Calculated properties

HSE06 gives an As vacancy with added H near the interface of Al2O3 on As-terminated In0.5Ga0.5As(001) (1.1 Å into the In0.5Ga0.5As from interface 1, the upper As-terminated (001) face of In0.5Ga0.5As against Al2O3) (remark: one site in one model; this method missed its lab check) an a_iso (115In, atom with the most spin, q = +1) of 3852.2 MHz.